Calculations on cobalt cluster containing 5 atoms, supported on copper(111) (lowest-energy 2D structure, lying flat) with r2SCAN+rVV10 yield a smallest Co-Co separation within the cluster of 2.34 Å, a min. distance to a surface copper atom of 2.41 Å, a net Bader charge of the cluster of 0.48 e, a net spin magnetisation of the cluster by Hirshfeld partitioning of 10.4 Bohr magnetons and a cluster–substrate binding energy excluding the relaxation of the detached cluster (positive = bound) of 8.82 eV.

Calculations on a 3-atom Co cluster on bare Si(100), with buckled dimers (p(2×2)) (lowest flat-lying form) with r2SCAN+rVV10 (remark: the flat form isn't level) yield a smallest Co-Co separation within the cluster of 2.33 Å, a min. distance to a surface silicon atom of 2.19 Å, a net Bader charge of the cluster of 0.06 e, a net spin magnetisation of the cluster by Hirshfeld partitioning of 6.0 Bohr magnetons and a cluster–substrate binding energy excluding the relaxation of the detached cluster (positive = bound) of 7.14 eV.